First-principles data

| formula | symmetry | case | functional | Seebeck coefficient at 600 K (doping 1e+18 per cm³) [μV/K] | Seebeck coefficient at 600 K (doping 1e+19 per cm³) [μV/K] | Seebeck coefficient at 600 K (doping 1e+20 per cm³) [μV/K] | Seebeck coefficient at 600 K (doping 1e+21 per cm³) [μV/K] |
|---|---|---|---|---|---|---|---|
| Rb3NbO8 | No. 121 | n-type carriers | HSE06 with spin–orbit coupling | -686 | -487 | -291 | -107 |
| cinnabar-type HgTe | - | n-type carriers | HSE06 with spin–orbit coupling | -516 | -327 | -173 | -65 |